Q: What does r2SCAN+rVV10 give for the reaction Sn* + 2 B(CH3)3(g) → [2 B in Sn's place, with 2 CH3 adsorbed]* + Sn(CH3)4(g) at a top Sn atom (originally bonded to 5 O) on pristine rutile SnO$_{2}$(110) (A = 1.29 nm² per surface cell) (remark: not checked against measurements; a state may be metastable; sensitive to the slab's thickness)?
A: The ΔE$_{conv}$ is -3.25 eV.